Computed values

HSE06 hybrid DFT predicts that Mo in an interstitial position (Mo(i)) in GaN (Δμi = 0 for all elements, relative to the elemental phases) (remark: a lower state may be missing; a hybrid suits this metal reservoir poorly; not checked against measurements) has a formation energy with Fermi level in mid gap of 7.17 eV, a most stable charge with Fermi level in mid gap of 2 e, a formation energy with Fermi level at valence band top (charge +4) of 1.78 eV, a formation energy with Fermi level at valence band top (charge +3) of 2.43 eV, a formation energy with Fermi level at valence band top (charge +2) of 3.96 eV and a formation energy with Fermi level at valence band top (charge +1) of 6.40 eV. rev-vdW-DF2 with HSE06 band edges predicts that La on Sn's site in rutile SnO2 [P42/mnm] (with the pure elements as reservoirs) (remark: not checked against measurements) has a formation energy with Fermi level in mid gap of -0.87 eV and a most stable charge with Fermi level in mid gap of -1 e. HSE06 hybrid DFT gives C-site Ga (Ga(C)) in 3C-SiC (Δμi = 0 for all elements, relative to the elemental phases) (remark: not checked against measurements) a formation energy with Fermi level in mid gap of 6.59 eV, a most stable charge with Fermi level in mid gap of 1 e, a formation energy with Fermi level at valence band top (charge +3) of 4.71 eV, a formation energy with Fermi level at valence band top (charge +2) of 4.72 eV, a formation energy with Fermi level at valence band top (charge +1) of 5.48 eV and a formation energy with Fermi level at valence band top (charge 0) of 6.66 eV. rev-vdW-DF2 with HSE06 band edges predicts that Y-site B (B(Y)) in cubic Y2O3 [Ia-3, cubic] (site 8a, first shell 6 × O at 2.28 Å on average, μi = μi(elemental)) (remark: not checked against measurements) has a formation energy with Fermi level in mid gap of 5.38 eV and a most stable charge with Fermi level in mid gap of 0.00 e. r²SCAN with HSE06 band edges gives Mo in an interstitial position (Mo(i)) in hafnon (HfSiO4) (Δμi = 0 for all elements, relative to the elemental phases) (remark: a lower state may be missing; not checked against measurements) a formation energy with Fermi level in mid gap of 5.99 eV and a most stable charge with Fermi level in mid gap of 2 e. rev-vdW-DF2 with HSE06 band edges predicts that Cu in an interstitial position (Cu(i)) in CuAu-I GaAlAs2 (ordered structure, atoms exchanged with the bulk elements) (remark: a lower state may be missing; not checked against measurements) has a formation energy with Fermi level in mid gap of 1.50 eV and a most stable charge with Fermi level in mid gap of 1 e. r²SCAN with HSE06 band edges gives Si-site As (As(Si)) in alpha-quartz SiO2 (Δμi = 0 for all elements, relative to the elemental phases) (remark: not checked against measurements) a formation energy with Fermi level in mid gap of 6.88 eV and a most stable charge with Fermi level in mid gap of 1 e. HSE06 hybrid DFT gives Zr-site Si (Si(Zr)) in tetragonal ZrO2 (Δμi = 0 for all elements, relative to the elemental phases) (remark: a hybrid suits this metal reservoir poorly; not checked against measurements) a formation energy with Fermi level in mid gap of 3.16 eV, a most stable charge with Fermi level in mid gap of 0.00 e and a formation energy with Fermi level at valence band top (charge 0) of 3.16 eV.